Calculated properties

formula; system; method; remark; ²⁷Al Fermi contact coupling A_iso [MHz]; ²⁷Al anisotropic hyperfine constant b (A∥ = a + 2b) [MHz]
AlN; zirconium-on-aluminum substitution complexed with a hafnium-on-aluminum substitution, charge +1, spin 1/2, about C1 symmetry, nucleus: Al with 4 N at 1.86 to 1.90 Å, 5.4 Å from the atom with the most spin; r2SCAN on HSE06 geometries; the isotropic part lacks core polarization; 16.3; 0.86
sapphire (Al2O3); gallium-on-aluminum substitution complexed with a chlorine-on-oxygen substitution, charge +2, spin 1/2, about C1 symmetry, nucleus: Al with 6 O at 1.81 to 2.02 Å, 1.86 Å from the atom with the most spin; PBEsol on HSE06 geometries; the isotropic part lacks core polarization; -17.8; 0.44